{"formula": "amorphous In-Zn oxide (In:Zn = 1:3)", "case": "Zn atom (bonded to 4 O; 3.83 Å from the defect) at interstitial H (charge +1; as a hydroxyl; nearest metals Zn at 2.3 Å, Zn at 2.3 Å, Zn at 2.5 Å, Zn at 2.5 Å and In at 2.6 Å)", "xc": "HSE06 on r2SCAN geometries", "remark": "such values missed their lab check; a learned potential made the glass", "QCC C_Q for Zn-67 [MHz]": 18.2}